Computed values

Q: What does r²SCAN give for Ti3Ir2Cu (space group Cmmm) (remark: metallic, and in good metals electrons carry most of the heat)?
A: The bulk over shear modulus is 2.82, the longitudinal sound speed is 5.26 km/s, the transverse sound speed is 2.58 km/s, the mean sound speed is 2.90 km/s, the Debye temperature is 353 K and the minimum lattice thermal conductivity is 0.97 W/(m K).

Q: What does r²SCAN give for trigonal Li2CeN2 (space group P-3m1)?
A: The bulk over shear modulus is 1.74, the longitudinal sound speed is 6.45 km/s, the transverse sound speed is 3.68 km/s, the mean sound speed is 4.09 km/s, the Debye temperature is 531 K and the minimum lattice thermal conductivity is 1.5 W/(m K).